First-principles data

formula; space group; system; theory; remark; result
Si (Fd-3m) with As on 1.85% of the Si sites (9.2×10²⁰ cm⁻³); -; periodic array of neutral dopants, at the undoped r2SCAN lattice, no spin-orbit coupling; TASK on r²SCAN geometries; the same calculation in HSE06 missed its lab check; "computed ΔE_g (undoped host, same electron density, jellium background) -0.021 eV; optical effective mass of the undoped host with the same number of electrons added in a jellium background 0.352 m_e; unscreened plasma energy ħω_p of the undoped host at the same electron density in jellium 1.90 eV"
[Cu(C3H4N2)(OH)(H2O)3]⁺ in aqueous solution; -; "square pyramidal, doublet, ligand bound by 1 ring N, protonated at ring N; ligand, in any protonation state: pyrazole"; B3LYP-D4/C-PCM with no outer waters; -; "bond distance from Cu to the endocyclic N atom of the ligand 2.000 Å; bond length R(Cu–OH) 1.911 Å; shortest copper–water bond length 2.061 Å; longest Cu–O(H2O) bond 2.339 Å"
gaseous Sn(NH2)3⁻; -; singlet, anion of: triamidotin; ωB97X-D3(BJ); -; "net Hirshfeld charge on the Sn atom 0.05 e; Hirshfeld charge per amido ligand -0.35 e"
cadmium-doped ZrO2 in the polar Pca2_1 phase, Cd on 6.25% of cation sites with compensating V_O on 3.12% of O sites; -; cell and ions relaxed to zero stress, single Zr30Cd2O62 SQS cell; LDA; not checked against measurements; "polycrystalline bulk modulus in the Hill approximation 212 GPa; Hill shear modulus, G_H 94 GPa"
hexagonal TiSi2 (titanium disilicide); P6222; stacking fault with (0001) as the fault plane, 1/6[2-1-10] translation across the fault plane; r2SCAN; this method missed its lab check; fault energy per unit area 565 mJ/m²
isolated neutral Ge–Pt atom pair; -; spin treatment: unrestricted, state: lowest found; scalar-relativistic r²SCAN; -; "net unpaired electron count at an internuclear distance of 0.8 Å 2; net unpaired electron count at an internuclear distance of 0.9 Å 2; net unpaired electron count at an internuclear distance of 1 Å 2; net unpaired electron count at an internuclear distance of 1.1 Å 2; net unpaired electron count at an internuclear distance of 1.2 Å 0.00; net unpaired electron count at an internuclear distance of 1.3 Å 0.00"
OH-terminated amorphous HfO2 (6.7 OH nm⁻²); -; reaction O-H* + EtI → O-C2H5* + HI (EtI = iodoethane), lateral cell area 1.19 nm², under 10 Pa of gas; transition-state theory on HSE06-D3(BJ)//r²SCAN+rVV10; "r2SCAN+rVV10 missed its lab check on sticking probabilities; one patch of a glass that a learned potential made; the saddle may be that of another motion"; "log10 of the net rate per site in s⁻¹ at 150 °C, ignoring competing reactions -4.1; log10 of the net rate per site in s⁻¹ at 250 °C, ignoring competing reactions -3.4; log10 of the net rate per site in s⁻¹ at 350 °C, ignoring competing reactions -2.8; log10 of the net rate per site in s⁻¹ at 450 °C, ignoring competing reactions -2.4"
α-cristobalite SiO2(101) surface with 4.9 NH2/nm²; -; band of the N-H stretch of NH bonded to Hf and Si (one mode per cell) at the reacting site after the step N-H* + Hf(NEtMe)4 → N-Hf(NEtMe)3* + HNEtMe, cell covering 1.6 square nanometres; rev-vdW-DF2; "one of several forms of this termination; the product may have lower forms"; mean bond length ⟨r⟩ of the stretching bonds 1.028 Å
(01-12)-oriented Cr2O3 with a clean surface; -; reaction Cr* + Hacac(g) → Cr(acac)* + H* (on O) at a top Cr atom (originally bonded to 5 O), simulation cell with a 1.32 nm² cross-section parallel to the surface; RPBE//r²SCAN+rVV10; not checked against measurements; ΔE_rxn for the ligand-uptake step -0.68 eV
Si-N hydrolysis in Si(NH2)2(OH)-NHSiH3 (SiN cluster model, aqueous, F⁻-assisted); -; 3 added explicit waters, c(etchant) = 1 mol/L, along the associative path; LC-ωPBE-D3(BJ)/SMD//B3LYP-D4; this method missed its lab check; "free energy ΔG of the fourth reaction intermediate referenced to infinitely separated reactants (adduct, 25 °C) 21.6 kJ mol⁻¹; Gibbs energy at 25 °C of the fifth transition state, in which the silicon–nitrogen bond breaks, measured from the separate reactants 44.0 kJ mol⁻¹; Gibbs free energy of the product complex relative to the separated reactants at 25 °C -6.0 kJ mol⁻¹"
Si(100)-(2×1), with one H on each dimer atom; -; "O atom (in C3H6O2; bonded to C, and to Si of the surface) of reacted EtCOOH (inserted into a surface Si-Si bond), coverage 0.85 per nm²"; HSE06 ΔSCF on r²SCAN+rVV10 geometries; other products may be lower; binding energy E_b of the oxygen 1s level with respect to the vacuum level of the surface without adsorbates (calibrated to one measured line) 536.30 eV
amorphous Al2O3 with a surface OH density of 7.2 nm⁻²; -; N atom (bonded to 2 H and N, and to Al of the surface) of intact adsorbed N2H4, coverage 0.90 × 10¹⁴ cm⁻²; HSE06 ΔSCF on r²SCAN+rVV10 geometries; "one small patch, and a learned potential made the glass; the surface is metastable, as it has a lower form"; binding energy E_b of the nitrogen 1s level with respect to the vacuum level of the surface without adsorbates (calibrated to one measured line) 407.13 eV
melt-quenched amorphous InGaZnO4 (quench rate 3 K/ps); -; "Ga atom (with a share of the trapped electrons; neighbours O at 1.86, 1.90 and 1.97 Å; nearest metal In at 2.72 Å; 3.58 Å from the defect) at interstitial H (charge -1; as a hydroxyl; nearest metals Ga at 2.6 Å, Ga at 2.6 Å, Zn at 3.1 Å, Zn at 3.1 Å and Zn at 3.2 Å)"; LAK ΔSCF on r²SCAN geometries; "not checked against measurements; a learned potential made the glass; metals trap two of the electrons, and in HSE06 such forms are almost never as stable as charge +1; includes a lasting rearrangement of the glass; without the cell's charged background, about 0.2 eV higher per unit of positive charge"; Ga 2p binding energy relative to the average for gallium in the defect-free film -0.23 eV
isolated neutral Li–Si atom pair; -; spin treatment: unrestricted, state: lowest found; scalar-relativistic r²SCAN; -; "expectation value of S² at a separation of 1.2 Å 0.77; expectation value of S² at a separation of 1.3 Å 0.77; expectation value of S² at a separation of 1.4 Å 3.75; expectation value of S² at a separation of 1.5 Å 3.75; expectation value of S² at a separation of 1.6 Å 3.75; expectation value of S² at a separation of 1.8 Å 3.75"
rutile TiO2 with 1 Zr for Ti in 8 formula units; -; stress-free, space group C2/m, the ideal rutile cell's axes a ≤ b, single domain at 0 K and fixed strain; r²SCAN+rVV10 with PBEsol's Born charges and ε∞; "this method missed its lab check; undoped rutile TiO2 comes out much too soft"; "lowest eigenvalue of ε(0) 145; intermediate principal static dielectric constant 169; largest eigenvalue of the static dielectric tensor 256"
surface reaction CHNH(a) → HCN(a) + H(a) on the N termination of ε-TaN(10-11); -; -; RPBE//rev-vdW-DF2; not checked against measurements; energy change of the surface reaction, each species adsorbed on its own -0.34 eV